Computed values

Task: estimate the HSE06@PBE result for a 2D sheet of ordered WS1.5Se0.5 (P2_1/m) (2 layers).
Answer: CBM depth below vacuum 3.3 eV

Q: What does DFT-r2SCAN give for Pt7Cu2 (P-31m)?
A: The bulk modulus B is 248 GPa.

Q: What does rVV10 give for a 2D sheet of Hf4PtS10 (C2/m) (1 layer)?
A: The ionisation energy is 6.4 eV.

Task: estimate the DFT-HSE06 result for Hf substituting for W in 2H-WSe2 (P63/mmc) (1 in 8).
Answer: calculated largest eigenvalue gap in the neighborhood of the Fermi level 0.931 eV and calculated E_LUMO − E_HOMO 0.037 eV
As measured, undoped WSe2 (2H, P63/mmc) has a band gap of 1.2 eV (bulk, indirect).

Task: estimate the DFT-PBEsol result for Zr2Nb2CN (P4mm).
Answer: electronic DOS in a window of about ±0.4 eV centered on the Fermi energy 0.723 states/eV per atom, isotropic shear modulus μ (Hill approximation) 85.72 GPa, E_VRH 224.3 GPa, elastic stiffness coefficient c11 335.1 GPa, elastic stiffness coefficient c12 157.2 GPa and elastic stiffness coefficient c13 119.8 GPa

Q: What does PET-OMat-S (machine-learned potential) give for WCr5 (C2/m) (remark: without LO-TO splitting)?
A: The highest-frequency Γ mode without LO–TO splitting is 342 cm^-1.

Q: What does DFT-PBEsol give for RhCoPt2 (R-3m)?
A: The electronic DOS in a window of about ±0.2 eV centered on the Fermi energy is 1.406 states/eV per atom, the average band velocity magnitude at EF is 3.402 10⁵ m/s, the spin polarization P close to the Fermi level is -7.74 %, the isotropic shear modulus μ (Hill approximation) is 120.5 GPa, the E_VRH is 314.6 GPa and the elastic stiffness coefficient c11 is 461.9 GPa.

Task: estimate the DFT-r2SCAN result for Ba4Y4SbAs3 (Amm2).
Answer: mean Sb–neighbor distance (4 nearest neighbors) 3.225 angstrom